compound, theory, remark, shortest Ta-Ta bond length at the adsorbate/surface interface [Å], "shortest interfacial Cl–Ta bond, adsorbate Cl to surface Ta [Å]", "shortest interfacial N–Ta bond, adsorbate N to surface Ta [Å]", maximum Ta–Cl bond distance in the adsorbate [Å], intra-adsorbate Cl–H bond length [Å], intra-adsorbate Ta–N bond length [Å]
Ta(HCl)NCl4* on the N-terminated ε-TaN(10-11) surface, rev-vdW-DF2, "some starts fell apart, so it may be short-lived", 3.28, 2.57, 2.09, 3.04, 1.30, 1.81